Simulation summary

[r²SCAN] Ta2N in No. 162, Ti hopping between interstitial positions: Bader charge on Ti at the saddle point = 0.32 e, magnetic moment of Ti at the transition state = 0.0 μB, saddle-point relaxation volume = 16.8 Å³, d_min(Ti-N) at the TS = 2.37 Å, d_min(Ti-Ta) at the TS = 2.39 Å
[r²SCAN on r²SCAN+rVV10 geometries] TiN(111) with a complete O monolayer at the would-be N positions and 1/3 ML of H bound to O, surface Ti atom (bonded to 3 O, and to O and C of the adsorbate; 0.7 Å above the adsorbate-free surface's top heavy atom) beside intact adsorbed hexafluoroacetylacetone (enol), adsorbate coverage of 1.08 per nm² (remark: an idealized termination; a bond of the surface opens): ground-state QTAIM charge of Ti = 2.06 e, Bader charge on core-ionised Ti, counting the hole's positive charge = 1.72 e
[r²SCAN on r²SCAN+rVV10 geometries] bare C54-TiSi2(001), surface Ti atom (bonded to H and 8 Si, and to C and Ru of the adsorbate; level with the adsorbate-free surface's top heavy atom; one of 2 alike) beside intact adsorbed RuCp2, coverage 0.64 per nm² (remark: the thin slab distorts; the surface is metastable, as it has a lower form; partly dissociated, with a bond stretched by over 18%): ground-state QTAIM charge of Ti = 1.27 e, Bader charge on core-ionised Ti, counting the hole's positive charge = 0.86 e
[r²SCAN] Ti3AlC–monoclinic HfO2–Ti3AlC junction with all three layers (001)-oriented, Ti atom (bonded to 2 C at 2.09 to 2.10 Å and 4 Al at 2.78 to 2.99 Å; 4.1 Å into the electrode from the electrode's outer plane) in a stack (remark: one small model of the interface; the stack's own moments are left out): ground-state QTAIM charge of Ti = 1.23 e
[r²SCAN+rVV10] single Ti atom on freestanding h-BN monolayer with a 21.8° tilt grain boundary of pentagon-heptagon (5-7) pairs containing B-B bonds, adsorption site on approach from below: Bader charge of Ti = 0.60 e, local magnetic moment on the Ti atom from Hirshfeld partitioning = 2.92 μB, total spin magnetic moment = 4 μB, minimum Ti–N distance = 2.41 Å, minimum Ti–B distance = 2.47 Å
[rev-vdW-DF2] one Ti atom on free-standing monolayer 1H-TaS2 with O in place of one S of the upper face, where it lands from below: Bader charge of Ti = 1.33 e, local magnetic moment on the Ti atom from Hirshfeld partitioning = 0.00 μB, total spin magnetic moment = 0 μB, minimum Ti–S distance = 2.23 Å, minimum Ti–Ta distance = 2.96 Å
[r²SCAN] TiN(111)/orthorhombic Hf0.5Zr0.5O2/TiN(111) stack, Ti atom (bonded to 3 N at 2.05 to 2.10 Å, 1 O at 2.31 Å and 1 Zr at 3.46 Å; in the electrode's outer plane that the polarization points towards) in a stack (remark: one small model of the interface; the stack's own moments are left out): ground-state QTAIM charge of Ti = 1.21 e
[r²SCAN] monoclinic HfO2, Ti at an interstitial site, charge +2, atom: Ti with 6 O at 1.93 to 2.50 Å and 2 Hf at 2.53 Å, part of the defect (remark: the ground state's spin is unsure): Ti Bader charge q (ground state) = 1.62 e
[r²SCAN] GaN in No. 186, Ti_Ga at the (10-10) IDB* inversion domain boundary, charge state +1: titanium Bader net charge at the nearest site to the fault plane = 2.05 e, nearest-neighbour distance of Ti at the site closest to the fault plane = 1.916 Å, Q_Bader(Ti), far from the fault = 2.05 e, shortest bond length of Ti in the bulk-like region away from the fault = 1.927 Å
[r²SCAN] beta-Si3N4, defect pair of H at an interstitial site and a Ti substitutional on Si, charge -1, atom: Ti with 1 H at 1.73 Å and 4 N at 1.91 to 1.99 Å, part of the defect: Ti Bader charge q (ground state) = 2.00 e
[r²SCAN (VASP)] SiC in No. 186, titanium occupying the silicon site at a single Shockley fault with (3,1) stacking on the (0001) plane, 4H polytype, Zhdanov stacking sequence running towards the silicon face, in the 0 charge state: titanium Bader net charge at the nearest site to the fault plane = 1.8 e, closest titanium–carbon contact at the position nearest the plane of the fault = 1.997 Å, off-center displacement of Ti at the site closest to the fault plane = 0.00 Å, Q_Bader(Ti), far from the fault = 1.8 e, shortest nearest-neighbour distance d(Ti–C) at a site remote from the fault = 2.000 Å, off-center displacement of Ti far from the fault = 0.05 Å
[r²SCAN] anatase TiO2, Y substitutional on Ti, charge -1, atom: Ti with 6 O at 1.91 to 2.00 Å, 3.1 Å from the defect: Ti Bader charge q (ground state) = 2.32 e, change in Ti Bader charge relative to the perfect crystal = -0.01 e
[r²SCAN] O-enriched TiN(001)/monoclinic ZrO2(010)/TiN(001) heterostructure (O excess of 5.5 nm⁻²), Ti atom (bonded to 3 O at 1.78 to 2.32 Å and 2 N at 1.94 to 2.05 Å; 1.7 Å from the defect's centre; 0.8 Å outside the electrode's outer plane) at a Ti vacancy (in the electrode's outer plane) in a stack (remark: one small model of the interface; includes a wider rearrangement of the stack; atoms move off their sites): ground-state QTAIM charge of Ti = 2.19 e
[r²SCAN] Ti atom inserted into amorphous W4N, optimized from starting points in the largest free-volume pockets, avg. over sites (remark: a learned potential made the glass): net Bader charge on Ti in the relaxed resting position = 1.32 e, volume of the Bader basin of Ti at its resting site = 9.1 Å³, magnetic moment of Ti at its equilibrium site = 0.0 μB, nearest-neighbour distance from Ti at its equilibrium position = 2.04 Å
[r²SCAN] tetragonal TiSrO3, strontium–oxygen divacancy, charge 0, on the O site with 2 Ti at 1.96 Å and 4 Sr at 2.67 to 2.85 Å, atom: Ti with 5 O at 1.78 to 1.97 Å, 2.1 Å from the defect: Ti Bader charge q (ground state) = 2.20 e, change in Ti Bader charge relative to the perfect crystal = -0.09 e
[r²SCAN] TiN(111)/amorphous HfO2/TiN(111) with an excess of 5.2 O atoms nm⁻², Ti atom (bonded to 6 N at 2.07 to 2.16 Å; 2.3 Å into the electrode from the electrode's outer plane) in a stack (remark: one small model of the interface; the stack has a lower, rebuilt form): ground-state QTAIM charge of Ti = 1.81 e
[r²SCAN] W in No. 229, Ti substituting for W at the unstable stacking fault for 1/2[11-1] slip on (112): titanium Bader net charge at the nearest site to the fault plane = 1.23 e, nearest-neighbour distance of Ti at the site closest to the fault plane = 2.727 Å, Q_Bader(Ti), far from the fault = 1.28 e, shortest bond length of Ti in the bulk-like region away from the fault = 2.752 Å, relaxation volume far from the fault = -0.5 Å³
[r²SCAN+rVV10] one Ti atom on free-standing pristine monolayer GaSe, where it lands: Bader charge of Ti = 0.69 e, local magnetic moment on the Ti atom from Hirshfeld partitioning = 2.89 μB, total spin magnetic moment = 4 μB, minimum Ti–Se distance = 2.78 Å
[r²SCAN+rVV10] one Ti atom on free-standing monolayer 1H-MoSe2 with two neighbouring empty Se columns, where it lands: Bader charge of Ti = 1.23 e, local magnetic moment on the Ti atom from Hirshfeld partitioning = 0.00 μB, total spin magnetic moment = 0 μB, minimum Ti–Se distance = 2.51 Å, minimum Ti–Mo distance = 2.54 Å
[r²SCAN+rVV10] one Ti atom on free-standing nanoporous graphene with a pore made by removing one carbon hexagon, its 6 rim atoms replaced by O, at its adsorption site: Bader charge of Ti = 0.96 e, local magnetic moment on the Ti atom from Hirshfeld partitioning = 2.76 μB, total spin magnetic moment = 2.93 μB, minimum Ti–O distance = 2.18 Å
[r²SCAN+rVV10] Ti single atom on a free-standing 1H-MoS2 monolayer with a single O-for-S substitution in the top S layer, deposited from above, final relaxed position: Bader charge of Ti = 1.49 e, local magnetic moment on the Ti atom from Hirshfeld partitioning = 1.00 μB, total spin magnetic moment = 2 μB, minimum Ti–O distance = 1.79 Å, minimum Ti–S distance = 2.40 Å, minimum Ti–Mo distance = 2.56 Å
[r²SCAN] Ti atom inserted into amorphous Ta50Si20N30, optimized from starting points in the largest free-volume pockets, avg. over sites (remark: a learned potential made the glass): net Bader charge on Ti in the relaxed resting position = 1.43 e, volume of the Bader basin of Ti at its resting site = 9.6 Å³, magnetic moment of Ti at its equilibrium site = 0.0 μB, nearest-neighbour distance from Ti at its equilibrium position = 2.03 Å
[r²SCAN+rVV10] one Ti atom on a free-standing octahedral (1T) ZrS2 monolayer missing one S atom from its upper face, deposited from above, final relaxed position: Bader charge of Ti = 0.84 e, local magnetic moment on the Ti atom from Hirshfeld partitioning = 1.69 μB, total spin magnetic moment = 2 μB, minimum Ti–S distance = 2.39 Å, minimum Ti–Zr distance = 3.03 Å
[r²SCAN] Ti atom inserted into amorphous Ti42Si8N50, optimized from starting points in the largest free-volume pockets, avg. over sites (remark: a learned potential made the glass): net Bader charge on Ti in the relaxed resting position = 1.63 e, volume of the Bader basin of Ti at its resting site = 9.5 Å³, magnetic moment of Ti at its equilibrium site = 0.0 μB, nearest-neighbour distance from Ti at its equilibrium position = 2.00 Å
[r²SCAN] Ti atom inserted into amorphous Ta50N32O18, optimized from starting points in the largest free-volume pockets, avg. over sites (remark: a learned potential made the glass): QTAIM charge of Ti at the saddle point of the hop with the smallest migration barrier = 1.70 e, Ti Bader volume in the transition state for the lowest-barrier migration hop = 9.7 Å³, atomic magnetic moment of Ti at the saddle of the minimum-barrier hop = 0.0 μB, dNN(Ti) at the saddle point of the lowest-barrier hop = 1.91 Å
[r²SCAN] CoSi2 in No. 225, Ti at an interstitial site: Bader charge on Ti = 1.29 e, Ti magnetic moment = 0.0 μB, defect relaxation volume = 12.2 Å³, minimum Ti-Si distance = 2.48 Å, minimum Ti-Co distance = 2.61 Å
[r²SCAN] AlRh in No. 221, Ti substituting for Rh at the (110) antiphase boundary, 1/2[1-11] shift, after a sideways translation away from the ideal geometry: titanium Bader net charge at the nearest site to the fault plane = 1.01 e, nearest-neighbour distance of Ti at the site closest to the fault plane = 2.614 Å, Q_Bader(Ti), far from the fault = 0.86 e, shortest bond length of Ti in the bulk-like region away from the fault = 2.636 Å, relaxation volume far from the fault = 5.3 Å³
[r²SCAN] Au in No. 225, Ti_Au at the ISF on the (111) plane: titanium Bader net charge at the nearest site to the fault plane = 1.60 e, nearest-neighbour distance of Ti at the site closest to the fault plane = 2.868 Å, Q_Bader(Ti), far from the fault = 1.60 e, shortest bond length of Ti in the bulk-like region away from the fault = 2.87 Å, relaxation volume far from the fault = -1.5 Å³
[r²SCAN on r²SCAN+rVV10 geometries] amorphous SiO2 surface with OH at an areal density of 4.1 nm⁻², Ti atom (bonded to 4 F, and to 2 O of the surface) of intact adsorbed TiF4, adsorbate coverage of 0.69 per nm² (remark: one small patch, and a learned potential made the glass; the surface is metastable, as it has a lower form): ground-state QTAIM charge of Ti = 2.44 e
[r²SCAN on r²SCAN+rVV10 geometries] gaseous tetraisopropoxotitanium (Ti(OiPr)4), Ti atom (bonded to 4 O), free molecule: ground-state QTAIM charge of Ti = 2.23 e, Bader charge on core-ionised Ti, counting the hole's positive charge = 2.02 e
[rev-vdW-DF2] one Ti atom on free-standing pristine monolayer 1H-NbS2, where it lands: Bader charge of Ti = 1.39 e, local magnetic moment on the Ti atom from Hirshfeld partitioning = 0.00 μB, total spin magnetic moment = 0 μB, minimum Ti–S distance = 2.23 Å, minimum Ti–Nb distance = 3.01 Å
[r²SCAN] Rh in No. 225, Ti substituting for Rh at the unstable stacking fault for 1/6[11-2] slip on (111): titanium Bader net charge at the nearest site to the fault plane = 1.55 e, nearest-neighbour distance of Ti at the site closest to the fault plane = 2.612 Å, Q_Bader(Ti), far from the fault = 1.55 e, shortest bond length of Ti in the bulk-like region away from the fault = 2.669 Å, relaxation volume far from the fault = 1.0 Å³